First-principles data

## Cs2AuBiI6 (No. 123)
r²SCAN results
density: 5.274 g cm⁻³
nearest-neighbor distance averaged over all atoms: 3.224 Å
a: 6.015 Å
cell parameter along the c axis: 12.47 Å
mean distance between the bismuth site and the 6 closest atoms: 3.032 Å

## RuNi3Si8 (No. 65)
MACE-MPA-0 (machine-learned potential) results
lowest Γ-point phonon frequency excluding acoustic modes (imaginary reported as negative): 68.36 cm-1

## ordered GaSe0.25S0.75 (No. 156)
PBE+D3(BJ) results
atomic volume: 22.2 Å^3/atom

## TiV2RuO6 (No. 146), under biaxial strain of +1% in the (0001) plane
GGA-PBEsol results
calculated E_gap: 0.00 eV